clean W(110) vs. amorphous SiO2 with 4.1 OH/nm², initial uptake of tris(dimethylamino)silane after the inhibitor (dimethylamino)trimethylsilane (100 Pa; a full layer wherever it stays), under 10 Pa of precursor / transition-state theory on r2SCAN+rVV10 (no better than guessing on published processes) (remark: this method missed its lab check on sticking probabilities; first steps on ideal surfaces, not a film's selectivity; one patch of a glass that a learned potential made; the limits are for a further step that takes 1 s or no time; the slab has a lower form; this approach missed its lab check on selectivity; uptake on SiO2 is rough; uptake on W(110) may be too high) / lower bound on log10 of the ratio of uptake rates, W(110) to SiO2, at 150 °C -0.4 / lower bound on log10 of the ratio of uptake rates, W(110) to SiO2, at 250 °C -2.9 / upper bound on log10 of the uptake-rate ratio, W(110) to SiO2, at 150 °C 11.0 / upper bound on log10 of the uptake-rate ratio, W(110) to SiO2, at 250 °C 8.7